Simulation summary

Task: estimate the DFT-PBEsol result for CsAgRuCl6 (P312).
Answer: formation enthalpy -0.88 eV atom⁻¹